DFT results

formula; symmetry; case; method; result
ScIr; Pm-3m; constrained to the LuIr lattice; HSEsol; calculated E_gap 0.00 eV
MgPtAgGa; F-43m; -; r2SCAN meta-GGA; "density of states within about 0.2 eV of the Fermi energy 0.291 states/eV per atom; mean Fermi speed 11.19 10⁵ m/s"
ordered In0.5Ga0.5P; P3m1; under biaxial strain of +3% in the (0001) plane; DFT (PBE); volume per atom 24.8 A^3/atom
RuCoSi4; P4/mmm; -; PET-OMat-S (machine-learned potential); softest optical mode frequency at q = 0 (negative if unstable) 144.7 cm⁻¹
Co2Ni3Cu2; Cm; uniaxially strained by -1.6% along [001]; DFT (PBEsol); calculated E_gap 0.00 eV
H-phase Ti2AlC; -; -; BLYP; density of states within about 0.2 eV of the Fermi energy 0.374 states/eV per atom
Fe13Mn3; P4/mmm; -; r2SCAN meta-GGA; "density of states within about 0.4 eV of the Fermi energy 0.981 states/eV per atom; spin polarization near the Fermi level -26.27 %; maximum site-projected spin moment 3.085 μ_B"
ordered Ge0.625Si0.375; R3m; under biaxial strain of +3% in the (0001) plane; GFN1-xTB (tight binding); volume per atom 24.4 A^3/atom